Computed values

Si(100)-(2×1):H with one H per dimer atom, reaction Si-H* + Hf(MeCp)2Me2 → Si-Hf(MeCp)2Me* + CH4 (Hf(MeCp)2Me2 = dimethylbis(methylcyclopentadienyl)hafnium), surface cell area 1.18 nm² by r2SCAN+rVV10 => length of the new Hf-Si bond in the product 2.80 angstrom